We ran r²SCAN-D4//ωB97X-D3(BJ) on the gas-phase ion-pair formation e⁻ + SiCl2(py) → SiCl2⁻ + pyridine⁺ + e⁻ (py: pyridine) (remark: not checked against measurements) and found that its thermochemical reaction threshold ΔE(0 K) is 8.55 eV.
We ran r²SCAN-D4//ωB97X-D3(BJ) on the gas-phase ion-pair formation e⁻ + Ga(OEt) → Ga⁺ + OEt⁻ + e⁻ (remark: not checked against measurements) and found that its thermochemical reaction threshold ΔE(0 K) is 8.59 eV.
We ran B2GP-PLYP-D3(BJ)//ωB97X-D3(BJ) on dissociative ionization of gaseous FeH2(CO)2 by electron impact to give FeH2(CO) + CO⁺ + 2 e⁻ (remark: not checked against measurements; a ground state's spin is unsure) and found that its thermochemical reaction threshold ΔE(0 K) is 15.67 eV.
When the gas-phase dissociative ionization e⁻ + InMeI → InI⁺ + CH3 + 2 e⁻ is calculated with r²SCAN-D4//ωB97X-D3(BJ) (remark: not checked against measurements), the thermochemical reaction threshold ΔE(0 K) is 9.36 eV.
We ran ωB97M-V//ωB97X-D3(BJ) on the gas-phase dissociative ionization e⁻ + P(vinyl) → P + C2H3⁺ + 2 e⁻ (remark: not checked against measurements) and found that its thermochemical reaction threshold ΔE(0 K) is 12.22 eV.
When the gas-phase DEA pathway of AsO(OH) with AsO⁻ as the ionic fragment and OH as the neutral fragment is calculated with CCSD(T)//ωB97X-D3(BJ) (remark: not checked against measurements), the thermochemical reaction threshold ΔE(0 K) is 2.70 eV.
When the gas-phase dissociative ionization e⁻ + MoMeF → MoMe + F⁺ + 2 e⁻ is calculated with PBE0-D3(BJ)//ωB97X-D3(BJ) (remark: not checked against measurements), the thermochemical reaction threshold ΔE(0 K) is 22.46 eV.
We ran PBE0-D3(BJ)//ωB97X-D3(BJ) on the gas-phase dissociative electron attachment e⁻ + WO2Et2 → WO2Et + C2H5⁻ (remark: not checked against measurements) and found that its thermochemical reaction threshold ΔE(0 K) is 3.53 eV.
When the reaction BBr3(CO)(g) + e⁻ → BBr2(CO)(g) + Br⁻(g) is calculated with r²SCAN-D4//ωB97X-D3(BJ) (remark: not checked against measurements), the thermochemical reaction threshold ΔE(0 K) is -0.73 eV.
We ran CCSD(T)//ωB97X-D3(BJ) on the gas-phase dissociative ionization e⁻ + SbCl2(NHMe) → SbCl(NHMe)⁺ + Cl + 2 e⁻ (remark: not checked against measurements) and found that its thermochemical reaction threshold ΔE(0 K) is 10.46 eV.
We ran PBE0-D3(BJ)//ωB97X-D3(BJ) on the gas-phase dissociative ionization e⁻ + Si(CH2Ph)F3 → SiF3⁺ + CH2Ph + 2 e⁻ (remark: not checked against measurements) and found that its thermochemical reaction threshold ΔE(0 K) is 12.83 eV.
When the electron-impact fragmentation of CF3OCH3 gas into the cation CF3OCH2⁺ and the atomic anion H⁻ (parent molecule: methyl trifluoromethyl ether) is calculated with B2GP-PLYP-D3(BJ)//ωB97X-D3(BJ) (remark: not checked against measurements), the thermochemical reaction threshold ΔE(0 K) is 11.78 eV.
When the gas-phase dissociative electron attachment e⁻ + SnCl3(acac) → SnCl2(acac)⁻ + Cl (acac: acetylacetonato) is calculated with r²SCAN-D4//ωB97X-D3(BJ) (remark: not checked against measurements), the thermochemical reaction threshold ΔE(0 K) is 0.19 eV.
When the gas-phase dissociative electron attachment e⁻ + RhMe2 → RhMe⁻ + CH3 is calculated with B2GP-PLYP-D3(BJ)//ωB97X-D3(BJ) (remark: not checked against measurements; spin-contaminated), the thermochemical reaction threshold ΔE(0 K) is 1.71 eV.
We ran CCSD(T)//ωB97X-D3(BJ) on the gas-phase dissociative ionization e⁻ + Ni(CO)2 → Ni(CO) + CO⁺ + 2 e⁻ (remark: not checked against measurements) and found that its thermochemical reaction threshold ΔE(0 K) is 15.84 eV.
We ran ωB97M-V//ωB97X-D3(BJ) on the gas-phase ion-pair formation e⁻ + SnMe2(iPr) → SnMe2⁻ + iPr⁺ + e⁻ (remark: not checked against measurements) and found that its thermochemical reaction threshold ΔE(0 K) is 7.86 eV.